DFT results

Formula & Symmetry & System & Functional & Result \\
\hline
ZrNb₂ReS₈ & P3m1, trigonal & +4.5% shear strain between [1-100] and [11-20] & r2SCAN+D3(BJ) & average nearest-neighbour interatomic distance 2.461 Å; min. Zr–1NN distance 2.514 Å; longest Zr bond length in the first coordination shell 2.541 Å \\
Ga3Al3N4P2 & P3m1 & -4.5% uniaxial strain along [11-20], other dimensions held & r2SCAN & average nearest-neighbour interatomic distance 1.978 Å; min. Ga–1NN distance 1.957 Å; longest Ga bond length in the first coordination shell 2.196 Å \\
Ti4AuAl3 & P4/mmm & on the lattice of Ti4AuIn3 & r2SCAN & average nearest-neighbour interatomic distance 2.946 Å; mean Al-site bond distance (CN = 12) 2.965 Å \\
HfTiAsB & P6₃mc, hexagonal & on the lattice of HfTiAsP & r2SCAN & average nearest-neighbour interatomic distance 2.514 Å; mean B-site bond distance (CN = 6) 2.460 Å \\
CsFeI₂Br & C2/m, monoclinic & spins up-up-down & PBEsol & average nearest-neighbour interatomic distance 2.743 Å \\
Mg₂Zn₃S₂Se₃ & Imm2, orthorhombic & +2% biaxial strain in the (010) plane, other dimensions held & HSE06 & average nearest-neighbour interatomic distance 2.476 Å; min. Mg–1NN distance 2.480 Å; longest Mg bond length in the first coordination shell 2.593 Å \\
ordered GaP₀.₈₇₅Sb₀.₁₂₅ & I4̄2m, tetragonal & +1.6% biaxial strain in the (001) plane, other dimensions held & HSE06 & average nearest-neighbour interatomic distance 2.408 Å; min. Sb–1NN distance 2.586 Å; longest Sb bond length in the first coordination shell 2.586 Å \\
CoAsS3 & C2/m & on the lattice of CoPS3 & r2SCAN+rVV10 & average nearest-neighbour interatomic distance 2.236 Å; mean As-site bond distance (CN = 4) 2.358 Å \\